Calculated properties

We ran r²SCAN+rVV10 on the reaction SiCl4(g) → SiCl3* + Cl* (dissociative adsorption) at two neighbouring atoms of a step's edge (bare Si and bare Si) on otherwise hydrogen-terminated 4H-SiC(000$\bar{1}$) surface with steps one bilayer high (surface supercell of 2.62 nm²) (remark: its electronic state is in doubt) and found that its Bader charge of the reacting Cl atom at the transition state is -0.78 e.